Simulation summary

Crystal & Symmetry & Method & Result \\
\hline
InSeBr & No. 156 & HSE06+D3 & calculated minimum direct energy gap 2.642 eV; ΔE (vs. P63mc phase) -0.39 meV per atom \\
Al4S4BrClI2 & P1 & PBEsol+D3(BJ) & calculated minimum direct energy gap 1.660 eV \\